Simulation summary

O_i near SiO2 on polar-face 4H-SiC (model 3), 0.3 Å into the 4H-SiC from interface 1, the Si face, (0001), of 4H-SiC against SiO2, bonded to 2 Si at charge 0, bonded to 2 Si at charge -2 by HSE06 hybrid DFT (remark: one site in one model; shallow levels aren't counted; the defect moves or rebonds away from this site; its depth differs with its charge) -> stable charge with the Fermi level at the VBM of 4H-SiC 0.00 e, stable charge with the Fermi level at the CBM of 4H-SiC -2 e